Simulation summary

| compound | symmetry | case | theory | remark | isotropic ⁹¹Zr HFCC [MHz] |
|---|---|---|---|---|---|
| HZO | Pc, no. 7 | oxygen divacancy (Va_{O}–Va_{O}), polar orthorhombic phase, Hf and Zr in alternate (001) planes, charge -1, spin 1/2, on the O site with 2 Hf and 2 Zr at a mean 2.19 Å and the O site with 2 Hf and 2 Zr at a mean 2.19 Å, about C1 symmetry, nucleus: Zr with 6 O at 2.09 to 2.33 Å, 3.44 Å from the atom with the most spin | HSE06 | hardly checked against measurements for such a metal; this charge is never the stable one; much of the isotropic part may be the PAW potential's error; the isotropic part is numerically unsure by about 3 MHz; the orbital term is left out, and may be large; the isotropic part lacks core polarization | 12.8 |